r2SCAN predicts that an O atom (bonded to 2 Ga and 1 Zn; to 2 Ga and 2 Zn without the defect; 3.34 Å from the defect) at interstitial H (charge -1; as a hydroxyl; nearest metals Ga at 2.3 Å, Ga at 2.4 Å, Ga at 2.4 Å, Ga at 2.9 Å and Ga at 3.0 Å) in amorphous Ga-Zn oxide (Ga:Zn = 5:1) (remark: not checked against measurements; a learned potential made the glass; metals trap two of the electrons, and in HSE06 such forms are almost never as stable as charge +1; without the cell's charged background, about 0.2 eV higher per unit of positive charge; with the core hole its sign may differ) has an initial-state O 1s binding-energy shift (relative to its element's mean in the defect-free film) of -0.81 eV and an initial-state O 1s binding-energy shift (relative to the same atom without the defect) of -1.28 eV.
optB88-vdW//rev-vdW-DF2 predicts that the reaction C2H2* → 2 CH* on Rh(111) precovered with 23.8 B per nm² (1.01 nm² cell) (remark: not checked against measurements; the surface itself rearranges; the layer rearranges into a lower form than its reference; the layer has a lower arrangement that the search missed) has a reaction energy (each species adsorbed separately) of 0.09 eV.
PBEsol gives Mo self-diffusion along the Σ3 (110) twist grain boundary in bcc Mo (remark: the same calculation in r2SCAN missed its lab check) an activation energy including any defect formation (along [1-12]) of 3.71 eV, an activation energy including any defect formation (along [1-1-1]) of 3.57 eV and an activation energy in the easiest direction minus the bulk's of -0.65 eV.
scalar-relativistic CCSD(T) gives a pair of neutral Kr and Zr atoms in vacuum (lowest electronic state found, unrestricted calculation) (remark: unlike r2SCAN's) a net number of unpaired spins (1.3 Å apart) of 2, a net number of unpaired spins (1.4 Å apart) of 2, a net number of unpaired spins (1.5 Å apart) of 2, a net number of unpaired spins (1.6 Å apart) of 2, a net number of unpaired spins (2.2 Å apart) of 2 and a net number of unpaired spins (2.4 Å apart) of 2.
PBE0-D3(BJ) predicts that gaseous Ti(CH3)Cl3 has a dipole moment of 1.55 D, a HOMO energy of -8.95 eV, a calculated HOMO-LUMO gap of 5.88 eV, a zero-point energy of 102.2 kJ/mol and a standard entropy at 298 K of 374 J/(mol K).
scalar-relativistic Hartree-Fock gives a pair of neutral Si and Nb atoms in vacuum (lowest electronic state found, relative to the separated-atom limit) (remark: not checked against measurements) an interaction energy (0.2 Å apart) of 10572.6 eV, an interaction energy (0.25 Å apart) of 6484.3 eV, an interaction energy (0.3 Å apart) of 4231.1 eV, an interaction energy (0.35 Å apart) of 2922.0 eV, an interaction energy (0.4 Å apart) of 2109.9 eV and an interaction energy (0.45 Å apart) of 1544.1 eV.
transition-state theory on ωB97M-V//r2SCAN+rVV10 predicts that the reaction N-H* + HfCp2Cl2 → N-Hf(C5H5)2Cl* + HCl (HfCp2Cl2 = dichlorobis(cyclopentadienyl)hafnium) at a full inhibitor layer of acetic acid (bound by AcOH + NH2* → C2H3O2* + NH3; 4.3 per nm²) on amorphous Si3N4 with 4.3 NH2 and 4.3 NH per nm² (1.16 nm² cell, gas at 10 Pa) (remark: not checked against measurements; a higher saddle may lie on the way; a spectator ligand has slipped on or left its metal; its edge-sharing tetrahedra may be unusually reactive; one patch of a glass that a learned potential made; the slab has a lower form; with estimated vibrations) has a log10 of the net rate per site in s⁻¹, ignoring competing reactions (150 °C) of -36.0, a log10 of the net rate per site in s⁻¹, ignoring competing reactions (250 °C) of -29.6 and a log10 of the net rate per site in s⁻¹, ignoring competing reactions (350 °C) of -25.2.
r2SCAN gives a Si interstitial in zinc-blende Si0.5Ge0.5 (atomically ordered alloy, defect with charge q = 0) (remark: such values missed their lab check; one k-point can split like atoms by about 0.3 eV) an initial-state Ge 2p binding-energy shift from the perfect crystal (mean over 2 atoms 6.4 Å from the defect's centre) of -0.17 eV.